Calculated properties

Task: estimate the r²SCAN+rVV10 result for a free-standing (111) slab of polar orthorhombic (Pca21) HfO2 with 5 cation layers (polar axis c, with 1 × (O²⁻ added on the positive face and O²⁻ taken off on the negative face) per 45 Å² cell) (remark: not checked against measurements).
Answer: mean bond length in cation layer 1 (counted from the polarization's positive face) 2.097 Å, mean bond length in cation layer 2 (counted from the polarization's positive face) 2.135 Å, mean bond length in cation layer 3 (counted from the polarization's positive face) 2.155 Å, mean bond length in cation layer 4 (counted from the polarization's positive face) 2.128 Å and mean bond length in cation layer 5 (counted from the polarization's positive face) 2.085 Å